crystal & symmetry & case & method & computed minimum direct energy gap [eV] & observed \\
\hline
ordered In0.2Al0.8P0.6As0.4 & R3m, No. 160 & under biaxial strain of +2.4% in the (0001) plane & r2SCAN & 1.973 & - \\
α-quartz GeO2 & P3221 & - & GW (G0W0 from PBE) & 6.024 & band gap 6.6 eV (hexagonal, quartz type) \\
Ti2Pt2GeSi & R3m & +1% biaxial strain in the (11-20) plane & GLLB-SC & 1.752 & - \\
zinc-blende CdTe & F-43m & - & PBE+D3 & 0.650 & band gap 1.45 eV (cubic) \\